First-principles data

cubic yttrium sesquioxide, complex of Al incorporated on the Y sublattice and N incorporated on the O sublattice, charge -1, on the Y site with 6 O at 2.25 to 2.33 Å, atom: Y with 5 O at 2.16 to 2.44 Å and 1 N at 2.38 Å, 2.4 Å from the defect by DFT-r2SCAN => ground-state Bader charge of Y 2.16 e, Bader charge difference Δq of Y (defective minus pristine crystal) -0.04 e
alpha-quartz germanium(IV) oxide, complex of Y incorporated on the Ge sublattice and an O vacancy, charge +1, atom: Y with 4 O at 2.05 to 2.94 Å, part of the defect by DFT-r2SCAN => ground-state Bader charge of Y 2.23 e